| formula | space group | case | theory | remark | result | observed |
|---|---|---|---|---|---|---|
| FeTi10Sb5 | C2 | neutral Sb vacancy (next to 2 Fe and 8 Ti), relative to the pure elements, supercell of 32 atoms | GGA-PBEsol | - | defect formation energy 3.10 eV | - |
| InAgCa2 | Fm-3m | - | r²SCAN | - | volume 26.8 Å³ per atom | - |
| Rb2AgBiCl6 | I4/m | (100) surface, 14.6 Å film | HISS | - | calculated band gap 3.73 eV | - |
| Al2NbTa2 | - | (100)-oriented slab, ~14 Å thick, indexed on the ordered crystal's axes, outermost Al replaced by In | GGA-PBEsol | - | density of states within about 0.2 eV of the Fermi level 0.575 states/eV per atom | - |
| Ag9In4 | P-43m | neutral Ag-on-In antisite (9-fold site), 52-atom cell | HSE | - | density of states within about 0.4 eV of the Fermi level 0.178 states/eV per atom | - |
| TaMo | P4mm | - | SG4 | doubtful: it includes the strain energy of another functional's geometry | energy of formation -0.15 eV per atom | - |
| HfMoCN | P31m | Cr substituting for Mo (6-fold site), 16.7% Cr | r2SCAN+rVV10 | - | density of states within about 0.4 eV of the Fermi level 0.425 states/eV per atom | - |
| hcp Sn(0001) surface | P6_3/mmc | slab thickness = 16.0 Å | GGA-PBEsol | doubtful | work function 4.28 eV | Sn (hexagonal): work function 4.38 eV (photoelectric effect) |
| Ga3Ba2Si | Fmmm | As atom occupying a Si lattice site, site fraction 1/4 | optB88-vdW | - | density of states within about 0.4 eV of the Fermi level 0.445 states/eV per atom | - |
| ZnHgSSe(1 1 0) surface | P222_1 | slab thickness = 16.3 Å | GGA-PBEsol | - | calculated band gap 0.85 eV | - |
| Mg2GeO4 | R-3 | - | PBEsol+D3(BJ) | doubtful | hole mass (harmonic mean over directions) 3.528 m_e | - |
| In3Al3As4Sb2 | Cm | Sn substituting for In (next to 2 As and 2 Sb), 1 in 9 | r2SCAN+D3(BJ) | doubtful: it includes the strain energy of another functional's geometry | substitution energy 1.01 eV | - |